Simulation summary

crystal & symmetry & method & result \\
\hline
NaMgNpBr6 & P-31c, No. 163 & r²SCAN+U & minimum Mg–Br interatomic distance 2.69 angstrom; minimum Np–Br interatomic distance 2.91 angstrom; minimum Na–Br interatomic distance 3.03 angstrom \\
Sc6Te3SeS2 & C2/m, No. 12 & DFT-r2SCAN & minimum Sc–S interatomic distance 2.57 angstrom; minimum Sc–Se interatomic distance 2.72 angstrom; minimum Sc–Te interatomic distance 2.90 angstrom \\
AlGePo & R-3m, No. 166 & r²SCAN+rVV10 & minimum Al–Ge interatomic distance 2.45 angstrom; minimum Al–Po interatomic distance 2.75 angstrom \\
CaZrIr & P4/nmm, No. 129 & DFT-r2SCAN & minimum Zr–Ir interatomic distance 2.66 angstrom; minimum Ca–Ir interatomic distance 3.07 angstrom \\
NaLiTeS3 & P21/m, No. 11 & DFT-r2SCAN & minimum Li–S interatomic distance 2.41 angstrom; minimum Te–S interatomic distance 2.50 angstrom; minimum Na–S interatomic distance 2.85 angstrom \\
HoPaN2Se & I4mm, No. 107 & DFT-r2SCAN & minimum Pa–N interatomic distance 2.17 angstrom; minimum Ho–N interatomic distance 2.27 angstrom; minimum Ho–Se interatomic distance 3.34 angstrom \\
Y3Pd3Ga & C2/m, No. 12 & DFT-r2SCAN & minimum Pd–Ga interatomic distance 2.49 angstrom; NN Pd–Pd separation 2.84 angstrom; minimum Y–Pd interatomic distance 2.92 angstrom; minimum Y–Ga interatomic distance 2.99 angstrom \\
tetraphosphorus hexasulfide (P4S6) & P21/c, No. 14 & r²SCAN+rVV10 & minimum P–S interatomic distance 1.93 angstrom \\
In3Ga2Sn3 & Immm, No. 71 & DFT-r2SCAN & minimum Ga–Sn interatomic distance 3.04 angstrom; minimum In–Ga interatomic distance 3.06 angstrom; NN In–In separation 3.27 angstrom; minimum In–Sn interatomic distance 3.33 angstrom \\
Ca2Pd9As3 & C2/c, No. 15 & DFT-r2SCAN & minimum Pd–As interatomic distance 2.45 angstrom; minimum Ca–Pd interatomic distance 2.89 angstrom \\
Rb3AgTe2 & R-3c & r²SCAN+rVV10 & minimum Ag–Te interatomic distance 2.62 angstrom; minimum Rb–Te interatomic distance 3.63 angstrom \\
InF2 & C2/m & DFT-r2SCAN & minimum In–F interatomic distance 2.08 angstrom \\